Rb2MgBr4 (I4/mmm) by DD-r2SCANH with spin-orbit coupling => difference between the lowest direct and fundamental band gaps (E_dir − E_g) in DD-r2SCANH 0.17 eV
Mg2P7Br (P-31m) by DD-r2SCANH with spin-orbit coupling => difference between the lowest direct and fundamental band gaps (E_dir − E_g) in DD-r2SCANH 0.00 eV
chalcopyrite CuGaTe2 (I-42d) by DD-r2SCANH with spin-orbit coupling => difference between the lowest direct and fundamental band gaps (E_dir − E_g) in DD-r2SCANH 0.00 eV
Na2WO4 (Fd-3m) by DD-r2SCANH with spin-orbit coupling => difference between the lowest direct and fundamental band gaps (E_dir − E_g) in DD-r2SCANH 0.00 eV
RbCuZnS2 (I-4m2) by DD-r2SCANH with spin-orbit coupling => difference between the lowest direct and fundamental band gaps (E_dir − E_g) in DD-r2SCANH 0.00 eV
Y2TaO4(PO4) (I-4m2) by DD-r2SCANH with spin-orbit coupling => difference between the lowest direct and fundamental band gaps (E_dir − E_g) in DD-r2SCANH 0.00 eV
MgHgO2 (R-3m) by DD-r2SCANH with spin-orbit coupling => difference between the lowest direct and fundamental band gaps (E_dir − E_g) in DD-r2SCANH 0.54 eV
TlGa2(BO3)3 (P-62c) by DD-r2SCANH with spin-orbit coupling => difference between the lowest direct and fundamental band gaps (E_dir − E_g) in DD-r2SCANH 0.35 eV
ZnBe3Se4 (Pmn21) by DD-r2SCANH with spin-orbit coupling => difference between the lowest direct and fundamental band gaps (E_dir − E_g) in DD-r2SCANH 0.14 eV
HgZnGa3As3Se2 (Cm) by DD-r2SCANH with spin-orbit coupling => difference between the lowest direct and fundamental band gaps (E_dir − E_g) in DD-r2SCANH 0.00 eV
Cu2Cd2Zn5GeS10 (C2) by DD-r2SCANH with spin-orbit coupling => difference between the lowest direct and fundamental band gaps (E_dir − E_g) in DD-r2SCANH 0.00 eV
LaAlGe3O9 (R-3) by DD-r2SCANH with spin-orbit coupling => difference between the lowest direct and fundamental band gaps (E_dir − E_g) in DD-r2SCANH 0.24 eV